DFT results

According to r2SCAN+rVV10 with HSE06 band edges, P42/mnm MgF2(110) on P63/mmc MoTe2(0001), fit 2 has an E_v(MgF2) - E_v(MoTe2) of -6.35 eV and an E_c(MgF2) - E_c(MoTe2) of 2.07 eV.
As measured, the interface of GaN with ZnO has a valence band offset of 0.8 eV (GaN's edge is the higher, (0001) face, after Ar+ sputtering, metallic Ga clusters present). As measured, the interface of ZnO with GaN has a conduction band offset of 0.53 eV (in size, (0001) face, sputtered polycrystalline ZnO on GaN(0001), type II, photoemission). At the r2SCAN+rVV10 with HSE06 band edges level, a P63mc ZnO (10-10)/P63mc GaN (10-10) stack shows an E_v(ZnO) - E_v(GaN) of -0.740 eV and an E_c(ZnO) - E_c(GaN) of -1.42 eV.
According to r2SCAN+rVV10 with HSE06 band edges, Pmc21 InGaN2(100) [wurtzite (11-20)] on P42/nmc HfO2(001) has an E_v(InGaN2) - E_v(HfO2) of 2.12 eV and an E_c(InGaN2) - E_c(HfO2) of -2.59 eV.
At the r2SCAN+rVV10 with HSE06 band edges level, an I41/a BaWO4 (001)/I4mm BaSrTi2O6 (110) [perovskite (100)] stack shows an E_v(BaWO4) - E_v(BaSrTi2O6) of -1.37 eV and an E_c(BaWO4) - E_c(BaSrTi2O6) of 1.54 eV.
According to r2SCAN+rVV10 with HSE06 band edges, an I4/mmm SnF4 (001)/Fm-3m SnF3 (100) stack has an E_v(SnF4) - E_v(SnF3) of -4.07 eV and an E_c(SnF4) - E_c(SnF3) of -2.50 eV.
According to r2SCAN+rVV10 with HSE06 band edges, a Fm-3m NaCl (110)/Cmcm InI (111) stack has an E_v(NaCl) - E_v(InI) of -3.44 eV and an E_c(NaCl) - E_c(InI) of 1.83 eV.
According to r2SCAN+rVV10 with HSE06 band edges, a Fm-3m MgS (100)/P63/mmc MoTe2 (0001) stack has an E_v(MgS) - E_v(MoTe2) of -0.811 eV and an E_c(MgS) - E_c(MoTe2) of 1.81 eV.
According to r2SCAN+rVV10 with HSE06 band edges, a Pnma CaZrO3 (100)/C2/c Y2MoO6 (010) stack, fit 2 has an E_v(CaZrO3) - E_v(Y2MoO6) of -0.334 eV and an E_c(CaZrO3) - E_c(Y2MoO6) of 1.97 eV.
According to r2SCAN+rVV10 with HSE06 band edges, a Cmcm CaSO4 (001)/Pnma Ca2GeO4 (101) stack, fit 2 has an E_v(CaSO4) - E_v(Ca2GeO4) of -1.01 eV and an E_c(CaSO4) - E_c(Ca2GeO4) of 1.75 eV.
According to r2SCAN+rVV10 with HSE06 band edges, a P42/mnm SnO2 (100)/P41212 SiO2 (001) stack has an E_v(SnO2) - E_v(SiO2) of 0.0866 eV and an E_c(SnO2) - E_c(SiO2) of -4.62 eV.
According to r2SCAN+rVV10 with HSE06 band edges, a P63mc ZnO (0001)B/P-3m1 ZrSe2 (0001) stack, fit 2 has an E_v(ZnO) - E_v(ZrSe2) of -0.393 eV and an E_c(ZnO) - E_c(ZrSe2) of 1.28 eV.
At the r2SCAN+rVV10 with HSE06 band edges level, a Pm-3m SrTiO3 (110)/Pnma CaSnO3 (001) stack, fit 3 shows an E_v(SrTiO3) - E_v(CaSnO3) of 0.443 eV and an E_c(SrTiO3) - E_c(CaSnO3) of -0.429 eV.